Q: What does r2SCAN meta-GGA give for ThAl4C4 (space group I4)?
A: The formation enthalpy is -0.3 eV per atom.

Q: What does r²SCAN+rVV10 give for SnHf18NiBe17Cs2Te17 (space group C2)?
A: The bulk modulus K is 31 GPa.

Q: What does HSE06 hybrid DFT give for Be2HgTe3 (space group Imm2)?
A: The theoretical smallest direct gap is 2.10 eV and the theoretical E_gap with SO coupling is 1.68 eV.

Q: What does r²SCAN+rVV10 give for the (111) surface of LiCaYMgS4 (space group P2/m)?
A: The surface energy γ is 0.6 J m⁻².